We ran r2SCAN meta-GGA on Y4BiTe3 (I4/mmm) and found that its lattice parameter along the a axis is 6.202 Å, its unit cell dimension c is 12.42 Å, its ρ is 6.586 g/cc, its mean nearest-neighbour distance is 3.101 Å and its minimum nearest-neighbour distance is 3.101 Å.
We ran r2SCAN meta-GGA on the point defect W_Mg in zinc-blende MgSe (1 in every 27 substituted) and found that its M_tot per cell is 4 μ_B and its largest on-site spin moment is 2.502 μ_B.
We ran PBEsol0 on Li3MoO3F3 (R3) and found that its volume is 9.9 A^3/atom.
When FeRh2Ge (I4/mmm) is calculated with MACE-MPA-0 (machine-learned potential), the G_VRH is 69.58 GPa, the Hill Young's modulus E_H is 187.6 GPa, the C11 is 255.0 GPa, the C12 is 159.3 GPa, the C13 is 187.1 GPa and the C33 is 284.5 GPa.
We ran r2SCAN+rVV10 on the LiO3(100) surface (Imm2) (6.8 Å slab) and found that its surface energy per unit area is 0.49 J/m^2.
When the point defect V_As⁰ (site 3 of 7) in In3GaAl3As7 (Imm2) (simulation box of 28 atoms) is calculated with HSE06 hybrid DFT, the theoretical widest DOS gap near the Fermi level E_F is 0.378 eV and the theoretical ε(lowest unoccupied) − ε(highest occupied) is 0.000 eV.
When WPt2Si3 (Pmc21) is calculated with MACE-MPA-0 (machine-learned potential), the incompressibility is 222 GPa.
We ran WC on the KBaSb(11-20) surface (P63/mmc) (11.9 Å slab) (remark: doubtful: the gap is so narrow that the bands may be crossed or inverted) and found that its theoretical E_g is 0.12 eV.
When the (100) surface of InMnF3 (C2/m) (10.8 Å film) is calculated with DFT (PBEsol) (remark: not the ground state), the largest on-site spin moment is 4.301 μ_B.
We ran DFT-LDA on the Ca4Ag2InGa(11-20) surface (R-3m) (7.8 Å slab) (remark: doubtful: it includes the strain energy of another functional's geometry) and found that its surface energy per unit area is 0.90 J/m^2.
When the Mn3Pt(111) surface (Pm-3m) (4.1 Å slab) is calculated with HSE06 hybrid DFT (remark: doubtful: it includes the strain energy of another functional's geometry), the surface energy per unit area is 2.81 J/m^2.
We ran AM05 on the point defect Bi_S (site 1 of 3) in wurtz-stannite Ag2CdSiS4 (1 in every 16 substituted) (remark: doubtful: it includes the strain energy of another functional's geometry) and found that its substitution energy E_sub is 2.36 eV.
We ran r2SCAN meta-GGA on the point defect Rh_Ti in gamma-TiAl (1 in every 16 substituted) and found that its density of states within about 0.4 eV of the Fermi energy is 0.802 states/eV per atom.
When the CdHg2STe2(100) surface (Imm2) (4.5 Å slab) is calculated with r2SCAN meta-GGA, the mean nearest-neighbour distance is 2.622 Å, the extent of the slab's atomic coordinates along the surface normal is 3.894 Å and the minimum nearest-neighbour distance is 2.454 Å.
We ran HSE06 hybrid DFT on LaIr2GeP (P4/nmm) and found that its density of states within about 0.4 eV of the Fermi energy is 0.364 states/eV per atom.
When the point defect V_S⁰ (next to 3 Sb) in Bi3SbS3Te3 (Cm) (30-atom simulation cell, with respect to the elemental phases) is calculated with r2SCAN+D3(BJ)-ATM, the defect formation energy is 1.46 eV.